Simulation summary

anatase titanium dioxide, vanadium incorporated on the Ti sublattice, charge -1, spin 1, about C2v symmetry, nucleus: Ti with 6 O at 1.88 to 1.99 Å, 3.75 Å from the atom with the most spin, mean of 2 alike; hybrid DFT (HSE06) (remark: hardly checked against measurements for such a metal); ⁴⁷Ti isotropic hyperfine coupling constant: 0.73 MHz; A_dip(⁴⁷Ti) (A∥ = A_iso + 2A_dip): 0.14 MHz